Computed values

According to HSE06, hexagonal CInTiV in P63mc has a mean density of states in a window of roughly ±0.4 eV centred on EF of 0.398 states/eV per atom.
According to r²SCAN+rVV10, an Au atom occupying a Mg lattice site (AuMg) (13-fold site) in tetragonal Ag2Mg3Rh in P4/mmm (1/12 substitution) has a mean density of states in a window of roughly ±0.4 eV centred on EF of 0.302 states/eV per atom.
At the LDA level, orthorhombic Mn3RhTi4 in Pmmm shows a mean density of states in a window of roughly ±0.4 eV centred on EF of 0.932 states/eV per atom, a spin polarisation in the vicinity of the Fermi level of -21.19 % and a largest single-site spin moment (m_max) of 0.449 μ_B.
According to PBEsol, orthorhombic V5W3 in Cmmm has a mean density of states in a window of roughly ±0.4 eV centred on EF of 1.108 states/eV per atom, a G_Hill of 75.29 GPa, an aggregate Young's modulus Y (VRH) of 204.8 GPa, a ν_VRH of 0.360, a longitudinal sound speed in the polycrystalline material of 5.363 km/s and a polycrystalline shear wave velocity of 2.508 km/s.
At the r2SCAN level, rhombohedral Cr3Mn3Te8 in R-3m shows a mean density of states in a window of roughly ±0.4 eV centred on EF of 0.221 states/eV per atom, a spin polarisation in the vicinity of the Fermi level of 99.74 % and a largest single-site spin moment (m_max) of 4.423 μ_B.
According to HSE06, the neutral Al vacancy (VAl) (13-fold site) in orthorhombic Al3Co in Cmcm (periodic cell with 24 atoms) (remark: doubtful: a missing or small moment may come from starting with too little spin, or none) has a mean density of states in a window of roughly ±0.4 eV centred on EF of 0.256 states/eV per atom.
At the OFR2 level, monoclinic Al2In2N3P in Pm shows a mean density of states in a window of roughly ±0.4 eV centred on EF of 0.054 states/eV per atom.
At the r²SCAN+rVV10 level, a Ge atom occupying a Ga lattice site (GeGa) (site 3 of 4) in monoclinic CaGa8Ni4 in C2/m (1/16 substitution) shows a mean density of states in a window of roughly ±0.4 eV centred on EF of 0.334 states/eV per atom.
At the PBEsol level, a P atom occupying a B lattice site (PB) in hexagonal BPt3 in P6322 (1/6 substitution) shows a mean density of states in a window of roughly ±0.4 eV centred on EF of 0.457 states/eV per atom.
At the TM level, a Cd atom occupying an In lattice site (CdIn) in hexagonal AlInMg4Pt2 in P-6m2 (1/4 substitution) shows a mean density of states in a window of roughly ±0.4 eV centred on EF of 0.332 states/eV per atom.
According to PBEsol, a neutral Hf vacancy (6-fold site) in Hf3C2Si in P63/mmc (36-atom cell) has a mean density of states in a window of roughly ±0.4 eV centred on EF of 0.253 states/eV per atom.
At the vdW-DF-cx level, monoclinic S2Se3TeTi3 in Cm shows a mean density of states in a window of roughly ±0.4 eV centred on EF of 0.384 states/eV per atom.
At the r²SCAN+SOC level, Li substituting for Al (site 1 of 2) in D022 TaAl3 in I4/mmm (1 in 27) shows a mean density of states in a window of roughly ±0.4 eV centred on EF of 0.225 states/eV per atom.
At the r2SCAN level, cubic HfWZn4 in F-43m (remark: doubtful: the average over energy may be far from the value at the Fermi level itself, and can even change the other way) shows a mean density of states in a window of roughly ±0.4 eV centred on EF of 0.567 states/eV per atom.
According to r²SCAN+SOC, neutral antisite Nb on the Ti sublattice (NbTi) in tetragonal NbPdTi2 in P4/mmm (periodic cell with 32 atoms) has a mean density of states in a window of roughly ±0.4 eV centred on EF of 0.913 states/eV per atom.
According to r²SCAN+SOC, cubic In2Zn in Fm-3m (remark: doubtful) has a mean density of states in a window of roughly ±0.4 eV centred on EF of 0.295 states/eV per atom.